First-principles data

Na2ScSbS4 in P2/m, No. 10 / PBEsol / lowest zone-centre optic mode frequency (negative when imaginary) 79.98 cm-1 / average electronic part of the relative permittivity 8.018 / n_avg (long-wavelength limit, mean over directions) 2.832